Simulation summary

PBEsol on HSE06 geometries predicts that Nb_Si in diamond cubic elemental silicon [Fd-3m] (charge -1, spin 1, about Td symmetry, nucleus: Nb with 4 Si at 2.50 Å, part of the defect and with the most spin) (remark: transition-metal guests' couplings missed their lab check; much of the isotropic part may be the PAW potential's error; the PAW potential put a test molecule's isotropic part far off; the orbital term is left out, and may be large) has a ⁹³Nb Fermi contact hyperfine coupling a_iso of 15.3 MHz.